Calculated properties

We ran DFT-LDA on Na6LaLuAs4 in C2/m (remark: doubtful: it includes the strain energy of another functional's geometry) and found that its alloy formation enthalpy from the P-3m1 parent compounds Na3LaAs2 and Na3LuAs2 is 10.78 meV atom⁻¹.